{"formula": "trigonal Na3InCl6", "sg": "P-31c", "case": "Br substituting for Cl, 1 in 24", "xc": "DFT-PBEsol", "substitution energy [eV]": 0.35}
{"formula": "NiCo4Ru", "sg": "Amm2", "case": "(010) slab, d_slab = 5.0 Å", "xc": "DFT-HSE06", "remark": "doubtful", "work function [eV]": 4.22}
{"formula": "ZrAuCu4", "sg": "F-43m", "case": "neutral Cu-on-Zr antisite, 24-atom cell", "xc": "vdW-DF2", "density of states within about 0.4 eV of the Fermi level [states/eV per atom]": 0.481}
{"formula": "Ga5P4Sb", "sg": "Cm", "case": "(010) slab, d_slab = 3.9 Å", "xc": "HSE12", "electron affinity [eV]": 3.31}
{"formula": "SnGaMg5", "sg": "P4/mmm", "case": "Al_Ga defect, 1/8 substitution", "xc": "DFT (LDA)", "remark": "doubtful: it includes the strain energy of another functional's geometry", "substitution energy [eV]": 0.72}
{"formula": "Zn4Mg", "sg": "C2/m", "case": "Ga_Zn defect (site 1 of 2), 1/24 substitution", "xc": "DFT-r2SCAN", "remark": "doubtful", "density of states within about 0.4 eV of the Fermi level [states/eV per atom]": 0.283}
{"formula": "Cd8Zn8SeO15", "sg": "R3m", "xc": "r2SCAN+D3(BJ)-ATM", "computed gap between filled and empty levels [eV]": 0.000}
{"formula": "ZnCoIrHf", "sg": "F-43m", "xc": "DFT-PBEsol", "density of states within about 0.4 eV of the Fermi level [states/eV per atom]": 0.409}
{"formula": "W4GeSi7", "sg": "P4mm", "xc": "DFT-r2SCAN", "density of states within about 0.4 eV of the Fermi level [states/eV per atom]": 0.114}
{"formula": "D019 SnTi3", "sg": "P63/mmc", "case": "(10-10) slab, d_slab = 5.1 Å", "xc": "HSEsol", "computed band gap [eV]": 0.00}
{"formula": "Ga3ZnAg4Ca2", "sg": "P-4m2", "case": "Va_Ag^0 defect (site 3 of 3), supercell of 30 atoms", "xc": "DFT-PBEsol", "density of states within about 0.4 eV of the Fermi level [states/eV per atom]": 0.467}
{"formula": "PtIr3Zr2Si4", "sg": "P-4m2", "xc": "r2SCAN+D3(BJ)-ATM", "density of states within about 0.4 eV of the Fermi level [states/eV per atom]": 0.350}
{"formula": "CrMo2", "sg": "P-3m1", "xc": "DFT-PBEsol", "density of states within about 0.2 eV of the Fermi level [states/eV per atom]": 0.723, "mean Fermi velocity [10⁵ m/s]": 5.881}
{"formula": "InZn2Hf3", "sg": "P4/mmm", "case": "(110) slab, d_slab = 8.5 Å", "xc": "r2SCAN+rVV10", "work function [eV]": 4.05}
{"formula": "Zn2Rh4HfSi", "sg": "P4/mmm", "xc": "DFT-r2SCAN", "density of states within about 0.4 eV of the Fermi level [states/eV per atom]": 0.232}
{"formula": "CdIn4P4Se", "sg": "R3m", "xc": "PET-OMat-S (machine-learned potential)", "remark": "without LO-TO splitting", "highest zone-center phonon frequency [cm-1]": 312}
{"formula": "Pb3SSeTe", "sg": "C2/m", "xc": "optB86b-vdW", "computed smallest direct gap [eV]": 0.398}
{"formula": "RaMn2O3", "sg": "C2/m", "xc": "r2SCAN+rVV10", "computed widest gap near the Fermi level [eV]": 1.319, "computed gap between filled and empty levels [eV]": 1.319}
{"formula": "Al2B2P3As", "sg": "P3m1", "case": "(11-20) surface, 5.3 Å film", "xc": "DFT-r2SCAN", "surface energy [J/m2]": 0.61}
{"formula": "Ni5InTe", "sg": "P4/mmm", "case": "neutral Ni vacancy (12-fold site), 28-atom cell, from the pure elements", "xc": "PET-OMat-S (machine-learned potential)", "formation energy [eV]": 0.69}
{"formula": "La2AlSi", "sg": "Amm2", "case": "neutral Al interstitial, 48-atom cell", "xc": "r2SCAN+SOC", "density of states within about 0.4 eV of the Fermi level [states/eV per atom]": 0.745}
{"formula": "La6RhCo2", "sg": "P-31m", "case": "(11-20) surface, 13.9 Å film", "xc": "DFT-r2SCAN", "work function [eV]": 2.58}
{"formula": "AlInS2Se", "sg": "Cmc21", "case": "2D form, number of layers: 2", "xc": "HSE06+D3", "cleavage energy [J/m2]": 0.22}
{"formula": "epsilon-iron", "case": "Sn_Fe defect, 1/36 substitution", "xc": "DFT-r2SCAN", "density of states within about 0.4 eV of the Fermi level [states/eV per atom]": 0.936, "spin polarisation near the Fermi level [%]": -69.07, "net spin moment of the cell [μB]": 97.46, "largest spin moment on one atom [μB]": 2.966}